Calculated properties

Ti2Ta3W in P-1 / r2SCAN / net moment 0.00 μB/atom
BeHg<sub>2</sub>Te<sub>3</sub>(010) slab in No. 9 / r2SCAN+rVV10 / surface energy 0.33 J/m2
Cu5Si2S7 in Cc / r2SCAN / bulk modulus 87 GPa
HfK<sub>2</sub>F<sub>6</sub> in No. 15 / r2SCAN / density 4.80 g/cm³ / energy above competing phases -12 meV/atom / cohesive energy 5.19 eV/atom; vs experiment: density 4.76 g/cm³
Hf<sub>4</sub>C<sub>3</sub>As(10-10) slab in No. 194 / r2SCAN / surface energy 2.05 J/m2
Ag2CdSiTeSe3 in Cm, Ni on Si's site / the study of a defect (r2SCAN+rVV10, against HSE06's band edges) / defect's formation energy in mid-gap, under the growth that favours it 1.18 eV
Tb2PdGe2 in C2/m / r2SCAN / density 9.04 g/cm³ / energy above competing phases 18 meV/atom / states at Fermi level 0.46 per eV per atom
Al<sub>3</sub>TiZr<sub>2</sub> in No. 194 / r2SCAN / density 4.67 g/cm³ / energy above competing phases 33 meV/atom / cohesive energy 4.95 eV/atom / states at Fermi level 0.80 per eV per atom